Simulation summary

We ran LAK on Sc₂InAl₃N₆ (space group P31m) (remark: doubtful: it includes the strain energy of another functional's geometry) and found that its energy of mixing from InAlN2 and ScAlN2 in the P3m1 structure is -2.038 meV/atom.